DFT results

With DFT (r2SCAN), we obtain for ZnAl2Te4 (space group I-4) an electronic permittivity of 7.25, a lowest optical vibration at Γ of 64 cm⁻¹ and a highest vibration at Γ, with the longitudinal shift of 335 cm⁻¹.

Calculations on Bi2TeO6 (space group Cmce) with r²SCANh yield an electronic permittivity of 5.10, a lowest optical vibration at Γ of -112 cm⁻¹ and a highest vibration at Γ, with the longitudinal shift of 845 cm⁻¹.

Calculations on GeSeS (space group I212121) with r²SCANh yield an electronic permittivity of 5.59, a lowest optical vibration at Γ of 60 cm⁻¹ and a highest vibration at Γ, with the longitudinal shift of 412 cm⁻¹.

Calculations on thorium titanate (space group C2/m) with hybrid DFT (HSE06) yield an electronic permittivity of 4.61, a lowest optical vibration at Γ of 112 cm⁻¹ and a highest vibration at Γ, with the longitudinal shift of 832 cm⁻¹.

Calculations on InGeTe3 (space group R-3) with DFT (PBEsol) yield an electronic permittivity of 16.29, a lowest optical vibration at Γ of 27 cm⁻¹, a highest vibration at Γ, with the longitudinal shift of 274 cm⁻¹, a static birefringence of 1.495 and a lowest polar vibration of 55 cm⁻¹.

Calculations on CuAlTe2 (space group I-42d) with B3LYP yield an electronic permittivity of 7.56, a lowest optical vibration at Γ of 61 cm⁻¹ and a highest vibration at Γ, with the longitudinal shift of 324 cm⁻¹.

Calculations on LiV3O6 (space group R3) with HSE06, on the structure from r²SCAN+U yield an electronic permittivity of 5.92.

Calculations on RbNTeO3F4 (space group P-1) with hybrid DFT (HSE06) yield an electronic permittivity of 2.14, a lowest optical vibration at Γ of 23 cm⁻¹ and a highest vibration at Γ, with the longitudinal shift of 1608 cm⁻¹.

With HSE06, on the structure from r²SCAN+U, we obtain for ZnV3O8 (space group Iba2) an electronic permittivity of 4.35.

With hybrid DFT (HSE06), we obtain for CaFe2O4-type BaDy2S4 an electronic permittivity of 5.30, a lowest optical vibration at Γ of 44 cm⁻¹ and a highest vibration at Γ, with the longitudinal shift of 331 cm⁻¹.

Calculations on Bi2TeS2 (space group R3m) with DFT (r2SCAN) yield an electronic permittivity of 14.98.

Calculations on wolframite-type MnMoO4 (space group P2/c) with HSE06, on the structure from r²SCAN+U+rVV10 yield an electronic permittivity of 5.73.

With HSE06, on the structure from r²SCAN+U, we obtain for Cs2V5O13 (space group I4mm) an electronic permittivity of 3.28.

Calculations on Sr3GeO5 (space group I4/mcm) with r²SCAN0 yield an electronic permittivity of 3.17, a lowest optical vibration at Γ of -43 cm⁻¹ and a highest vibration at Γ, with the longitudinal shift of 862 cm⁻¹.

Calculations on Na2CdSiO4 (space group I-42m) with DFT (r2SCAN) yield an electronic permittivity of 2.85, a lowest optical vibration at Γ of 114 cm⁻¹, a highest vibration at Γ, with the longitudinal shift of 943 cm⁻¹ and a mean frequency of the polar vibrations of 259 cm⁻¹.

With hybrid DFT (HSE06), we obtain for SnO(SO4) (space group C2/c) an electronic permittivity of 2.76, a lowest optical vibration at Γ of 48 cm⁻¹ and a highest vibration at Γ, with the longitudinal shift of 1270 cm⁻¹.

Calculations on C5A3 (pentacalcium trialuminate) with r²SCAN0 yield an electronic permittivity of 2.73, a lowest optical vibration at Γ of 69 cm⁻¹ and a highest vibration at Γ, with the longitudinal shift of 971 cm⁻¹.

Calculations on Bi2TiO5 (space group Cmc21) with DFT (r2SCAN) yield an electronic permittivity of 5.20.

With r²SCANh, we obtain for NaTlS2 (space group R-3m) an electronic permittivity of 6.45, a lowest optical vibration at Γ of 99 cm⁻¹ and a highest vibration at Γ, with the longitudinal shift of 281 cm⁻¹.

Calculations on KCu2TaSe4 (space group Ama2) with DFT (r2SCAN) yield an electronic permittivity of 5.57.

With DFT (r2SCAN), we obtain for CaRh2O4 (space group Pnma) an electronic permittivity of 7.86, a lowest optical vibration at Γ of 97 cm⁻¹ and a highest vibration at Γ, with the longitudinal shift of 669 cm⁻¹.

Calculations on Zr15VO32 (space group P1) with HSE06, on the structure from r²SCAN yield an electronic permittivity of 4.60.

Calculations on Ti3SnO8 (space group Cmmm) with DFT (r2SCAN) yield an electronic permittivity of 6.09, a lowest optical vibration at Γ of -57 cm⁻¹ and a highest vibration at Γ, with the longitudinal shift of 801 cm⁻¹.

With r²SCANh, we obtain for Ag2MgSiTe4 (space group I-4) an electronic permittivity of 7.23, a lowest optical vibration at Γ of 28 cm⁻¹ and a highest vibration at Γ, with the longitudinal shift of 355 cm⁻¹.

Calculations on K2Cu3Ge5O14 (space group P-1) with HSE06, on the structure from r²SCAN+U yield an electronic permittivity of 3.09.

Calculations on KSnIO6 (space group P312) with hybrid DFT (HSE06) yield an electronic permittivity of 2.74, a lowest optical vibration at Γ of 101 cm⁻¹ and a highest vibration at Γ, with the longitudinal shift of 745 cm⁻¹.

Calculations on NaCaP (space group F-43m) with r²SCAN0 yield an electronic permittivity of 4.96, a lowest optical vibration at Γ of 204 cm⁻¹ and a highest vibration at Γ, with the longitudinal shift of 319 cm⁻¹.

Calculations on LuCuTe2 (space group P3m1) with r²SCANh yield an electronic permittivity of 9.34, a lowest optical vibration at Γ of 65 cm⁻¹ and a highest vibration at Γ, with the longitudinal shift of 180 cm⁻¹.

Calculations on SrGd2O4 (space group Pnma) with HSE06, on the structure from r²SCAN yield an electronic permittivity of 3.86.

With r²SCANh, we obtain for K2Mo3O10 (space group C2/c) an electronic permittivity of 3.04, a lowest optical vibration at Γ of 39 cm⁻¹ and a highest vibration at Γ, with the longitudinal shift of 1015 cm⁻¹.

With r²SCANh, we obtain for Mo2As2O9 (space group Pbcn) an electronic permittivity of 4.57, a lowest optical vibration at Γ of 39 cm⁻¹ and a highest vibration at Γ, with the longitudinal shift of 1047 cm⁻¹.

Calculations on PbZrO4 (space group P2/c) with PBE0 yield an electronic permittivity of 4.78, a lowest optical vibration at Γ of 104 cm⁻¹ and a highest vibration at Γ, with the longitudinal shift of 720 cm⁻¹.